1. NiAg2Cu4 [R3m]: EAM (force field) lowest ω_opt(Γ) (< 0 if imaginary) 37.38 1/cm
2. Ti3Cr5 [Im-3m]: PET-OMat-S (machine-learned potential) lowest ω_opt(Γ) (< 0 if imaginary) 127.3 1/cm